{"compound": "L21 SnFe2V", "system": "neutral vanadium monovacancy, supercell size: 32 atoms", "method": "r²SCAN", "remark": "not the ground state; doubtful", "density of states within about 0.4 eV of the Fermi level [states/eV per atom]": 0.887, "spin polarisation near the Fermi level [%]": -46.18, "net spin moment of the cell [μB]": 26.06, "largest spin moment on one atom [μB]": 2.236}